{"formula": "monoclinic Ga6SSb3Se2", "sg": "C2/m", "xc": "r2SCAN", "remark": "doubtful: the cell and its end members may not have kept one structure", "ΔH_mix relative to Ga2SbSe (R-3m) and Ga2SbS (R-3m) [meV per atom]": 1.356}